Crystal	System	Method	IP [eV]
CoSBr	isolated sheet	r²SCAN	5.74